{"compound": "zinc blende BeSe", "space_group": "F-43m, no. 216", "system": "(111) plane strained biaxially by -2.4%", "method": "AM05", "strain energy Es [meV per atom]": 11.89, "average in-plane stress (tensile positive) [GPa]": -4.908}
{"compound": "zinc-blende CdS", "space_group": "F-43m", "system": "+0.75% uniaxial strain along [111]", "method": "vdW-DF2", "strain energy Es [meV per atom]": 0.212, "uniaxial stress (+ tensile, − compressive) [GPa]": 0.431}
{"compound": "Ga5PAs3Sb", "space_group": "R3m", "system": "+2.25% uniaxial strain along [11-20]", "method": "PBEsol", "strain energy Es [meV per atom]": 3.217, "uniaxial stress (+ tensile, − compressive) [GPa]": 2.109}
{"compound": "plattnerite (PbO2)", "system": "(100) plane strained biaxially by -2.4%", "method": "r2SCAN", "strain energy Es [meV per atom]": 7.203, "average in-plane stress (tensile positive) [GPa]": -3.462}
{"compound": "LiCuInAlTe4", "space_group": "I-4, no. 82", "system": "+2% strain applied along the [110] axis", "method": "PET-MAD-S 1.6 (machine-learned potential)", "strain energy Es [meV per atom]": 1.622, "uniaxial stress (+ tensile, − compressive) [GPa]": 0.876}
{"compound": "AlIn3P2AsSb", "space_group": "P1, no. 1", "system": "uniaxial strain ∥ [010]: +2%, transverse dimensions constant", "method": "MACE-MPA-0+D3(BJ) (machine-learned potential)", "strain energy Es [meV per atom]": 2.899, "uniaxial stress (+ tensile, − compressive) [GPa]": 1.714}
{"compound": "Al6N5P", "space_group": "P31m, no. 157", "system": "+2.4% (0001) biaxial strain, out-of-plane dimension fixed", "method": "LAK", "strain energy Es [meV per atom]": 18.11, "average in-plane stress (tensile positive) [GPa]": 9.830}
{"compound": "D03 Fe3Ge", "system": "uniaxial strain ∥ [111]: +2.4%, transverse dimensions constant", "method": "MACE-MPA-0 (machine-learned potential)", "strain energy Es [meV per atom]": 6.847, "uniaxial stress (+ tensile, − compressive) [GPa]": 7.341}
{"compound": "Sc4As3S", "space_group": "Cmmm, no. 65", "system": "(001) plane strained biaxially by -2%", "method": "PET-MAD-S 1.6 (machine-learned potential)", "strain energy Es [meV per atom]": 9.001, "average in-plane stress (tensile positive) [GPa]": -3.773}
{"compound": "WMoS4", "space_group": "P-6m2, no. 187", "system": "-3% strain applied along the [11-20] axis", "method": "GFN1-xTB (tight binding)", "remark": "doubtful: it relaxed to a cell whose proportions differ from the given one's by over 8%", "strain energy Es [meV per atom]": 8.851, "uniaxial stress (+ tensile, − compressive) [GPa]": -5.685}
{"compound": "chalcopyrite CdGeAs2", "system": "+3.6% shear, axes [001] and [110]", "method": "r2SCAN", "strain energy Es [meV per atom]": 4.306, "shear component of the stress tensor [GPa]": 1.504}
{"compound": "NaCl-type InP", "system": "(110) plane strained biaxially by -1%", "method": "CHGNet 0.3.0 (machine-learned potential)", "strain energy Es [meV per atom]": 1.373, "average in-plane stress (tensile positive) [GPa]": -0.984}
{"compound": "RbHgScF6", "space_group": "P312, no. 149", "system": "+2.4% strain applied along the [11-20] axis", "method": "vdW-DF-C09", "strain energy Es [meV per atom]": 0.852, "uniaxial stress (+ tensile, − compressive) [GPa]": 0.671}
{"compound": "Mo4W5", "space_group": "P-3m1, no. 164", "system": "+4.5% shear, axes [1-100] and [0001]", "method": "HSE06", "remark": "doubtful", "strain energy Es [meV per atom]": 17.02}
{"compound": "KSrCO3F", "space_group": "P-6m2", "system": "-1% biaxial strain in the (0001) plane", "method": "SevenNet-0 (machine-learned potential)", "strain energy Es [meV per atom]": 1.093, "average in-plane stress (tensile positive) [GPa]": -1.075}
{"compound": "CsSbCl6", "space_group": "R-3, no. 148", "system": "(0001) plane strained biaxially by +1.2%", "method": "r2SCAN+D3(BJ)-ATM", "strain energy Es [meV per atom]": 0.720, "average in-plane stress (tensile positive) [GPa]": 0.303}